formula  symmetry  case  method  result
OsSbSe  P2_1/c  I-on-Se substitution  r2SCAN with HSE06 band edges  transition level above valence band (+1/0) 1.25 eV; transition level below conduction band (+1/0) 0.54 eV; transition level above valence band (0/-1) 1.31 eV; transition level below conduction band (0/-1) 0.48 eV
MgZnSe2  Pmn2_1  Zn antisite on the Se site, on the 2a site, fractional coordinates 0, 0.43, 0.13  hybrid DFT (HSE06)  transition level above valence band (+2/+1) 1.58 eV; transition level below conduction band (+2/+1) 1.43 eV; transition level above valence band (+1/0) 1.97 eV; transition level below conduction band (+1/0) 1.04 eV; transition level above valence band (0/-1) 2.57 eV; transition level below conduction band (0/-1) 0.44 eV